DFT results

At the DFT (r2SCAN) level, an O atom (bonded to 2 In and 1 Zn; to 3 In and 1 Zn without the defect; 3.07 Å from the defect) at an O vacancy (charge +2; the missing O was bonded to 1 In, 1 Ga and 1 Zn; nearest metals Zn at 2.2 Å, Ga at 3.0 Å, Zn at 3.4 Å, In at 3.4 Å and Zn at 3.4 Å) in low-density amorphous InGaZnO4 (5.24 g/cm³) (remark: such values missed their lab check; a learned potential made the glass; the structure isn't a minimum in HSE06; includes a lasting rearrangement of the glass) shows a ¹⁷O quadrupolar coupling constant C_Q of 5.09 MHz and an electric field gradient asymmetry parameter of 0.55.